{"formula": "monoclinic C2H7CuNO6P2", "sg": "P2_1/c, monoclinic", "xc": "r2SCAN+rVV10", "N 2p orbital occupancy per atom": 3.7, "barycentre of the filled part of the N 2p band referenced to the valence band edge E_v [eV]": -5.65, "H 1s orbital occupancy per atom": 0.6, "barycentre of the filled part of the H 1s band referenced to the valence band edge E_v [eV]": -6.53, "Cu 3d orbital occupancy per atom": 9.2, "barycentre of the filled part of the Cu 3d band referenced to the valence band edge E_v [eV]": -1.80}
{"formula": "tetragonal Ca5Mg", "sg": "P4/mmm, tetragonal", "xc": "r²SCAN", "reflectance at 450 nm [%]": 58, "reflectance at 550 nm [%]": 73, "reflectance at 633 nm [%]": 77, "reflectance at 650 nm [%]": 77}